## AuAgLa in Pmma
r²SCAN results
400–700 nm absorption cross section per volume of a sphere in water in the small-particle limit: 34 μm²/μm³
700–1350 nm absorption cross section per volume of a sphere in water in the small-particle limit: 4.3 μm²/μm³

## NiTaB3 in Cmcm
r²SCAN results
worst-axis ρ0λ: 15.7 ×10⁻¹⁶ Ω m²

## RhSrSb2 in Cmcm
r2SCAN+rVV10 results
C44: 26.5 GPa
C55: 21.8 GPa
C66: 21.9 GPa

## Cd2HgMgS4 in I-42m
r2SCAN+rVV10 results
bulk/shear modulus ratio: 3.78
longitudinal acoustic velocity: 4.14 km/s
shear wave velocity: 1.83 km/s
Debye velocity: 2.06 km/s
ΘD: 212 K
κL,min: 0.51 W/m-K